Calculated properties

## ordered Mg₀.₇₅Cd₀.₂₅O in Pm-3m
MACE-MPA-0 (machine-learned potential) results
G_VRH: 78.45 GPa
Young's modulus (Voigt–Reuss–Hill average): 198.5 GPa
elastic tensor component C11: 224.9 GPa
elastic tensor component C12: 99.15 GPa
elastic tensor component C44: 90.95 GPa
isotropic Poisson ratio (VRH): 0.265

## CdMnSSe in R3m
DFT-r2SCAN results
remark: not the ground state; doubtful: it includes the strain energy of another functional's geometry
formation enthalpy: -0.81 eV atom⁻¹

## ZnCdSSe in R3m
DFT-PBEsol results
cell volume per atom: 23.6 Å^3/atom

## ordered WSe₁.₂₅Te₀.₇₅ in Cm, -0.75% uniaxial deformation along [001]
PBE+D3(BJ) results
cell volume per atom: 21.5 Å^3/atom